DFT results

Formula	Space group	Case	Theory	Remark	Result
monoclinic HfO2	P21/c	Pd on Hf's site, charge -1, spin 1/2, about C1 symmetry, nucleus: O with 3 Hf at 2.07 to 2.18 Å and 1 Pd at 2.24 Å, 2.24 Å from the atom with the most spin	PBEsol on HSE06 geometries	-	¹⁷O A_iso -67.3 MHz; ¹⁷O dipolar hyperfine coupling T (A∥ = a_iso + 2T) -16.5 MHz; nuclear quadrupole coupling constant of ¹⁷O -2.36 MHz; site spin magnetisation (Voronoi-cell integration) 0.112 electrons
alpha-aluminium oxide	-	rhodium on the aluminum site, charge -3, spin 1/2, about C1 symmetry, nucleus: O with 3 Al at 1.79 to 1.86 Å and 1 Rh at 2.12 Å, 2.12 Å from the atom with the most spin	HSE	this charge is never the stable one	¹⁷O A_iso -41.4 MHz; ¹⁷O dipolar hyperfine coupling T (A∥ = a_iso + 2T) -9.69 MHz; nuclear quadrupole coupling constant of ¹⁷O -1.36 MHz; asymmetry of the EFG tensor 0.55; site spin magnetisation (Voronoi-cell integration) 0.053 electrons; s contribution to the site's PAW-sphere spin magnetisation 0.005 electrons